Computed values

Q: What does rev-vdW-DF2 give for PtP$_{2}$S$_{6}$ in C2/m?
A: The mass density is 3.46 g/cm^3 and the ΔE vs. competing phases is 68 meV/atom.

Task: estimate the DFT (r2SCAN) result for NbRuS$_{4}$ in C2/m.
Answer: mass density 4.46 g/cm^3, ΔE vs. competing phases 56 meV/atom and cohesive energy 4.99 eV atom⁻¹

Q: What does r²SCAN+rVV10 give for NiCuCd2Zn2 in P4mm?
A: The mass density is 9.00 g/cm^3, the ΔE vs. competing phases is 63 meV/atom, the cohesive energy is 2.58 eV atom⁻¹ and the DOS at E$_{F}$ is 0.32 per eV per atom.

Task: estimate the r²SCAN+rVV10 result for YScHfSe$_{5}$ in P3m1.
Answer: mass density 5.64 g/cm^3, ΔE vs. competing phases 81 meV/atom and cohesive energy 5.40 eV atom⁻¹

Q: What does r²SCAN+rVV10 give for YInHfTe5 in P1?
A: The mass density is 6.16 g/cm^3, the ΔE vs. competing phases is 45 meV/atom, the cohesive energy is 4.25 eV atom⁻¹ and the DOS at E$_{F}$ is 0.13 per eV per atom.

Q: What does DFT (r2SCAN) give for PdHgSn in F-43m?
A: The mass density is 10.63 g/cm^3, the ΔE vs. competing phases is 119 meV/atom, the cohesive energy is 2.82 eV atom⁻¹ and the DOS at E$_{F}$ is 0.44 per eV per atom.

Q: What does DFT (r2SCAN) give for MnP-type platinum monogermanide?
A: The mass density is 13.54 g/cm^3, the ΔE vs. competing phases is -32 meV/atom, the cohesive energy is 5.25 eV atom⁻¹ and the DOS at E$_{F}$ is 0.24 per eV per atom.

Task: estimate the DFT (r2SCAN) result for In2NbO5 in P1.
Answer: mass density 6.08 g/cm^3, ΔE vs. competing phases 50 meV/atom and cohesive energy 5.40 eV atom⁻¹